DFT results

CH₂CHO* dissociation to CH₂CO* + H* at the (0001) surface of ruthenium
functional: RPBE//rev-vdW-DF2
Ea from the adsorbed reactant: 0.16 eV

gaseous RuO2(OH)⁻, singlet, anion of: hydroxodioxoruthenium
functional: ωB97X-D3(BJ)
net Hirshfeld charge on the Ru atom: 0.33 e
stockholder (Hirshfeld) charge on each O atom attached solely to the central Ru: -0.48 e
Hirshfeld charge of the hydroxo ligand: -0.36 e

SiF₃ adsorbed on the Ir(211) surface
functional: rev-vdW-DF2
remark: this method missed its lab check
formation energy relative to HF(g), SiH₄(g) and H₂(g): -5.24 eV

monoclinic (P21/c) ZrO2 with Bi on 18.8% of the cation sites and compensating vacancies on 4.69% of the O sites, stress-free, one quasi-random Zr26Bi6O61 cell
functional: r2SCAN+rVV10
remark: not checked against measurements
⟨ε∞⟩: 5.18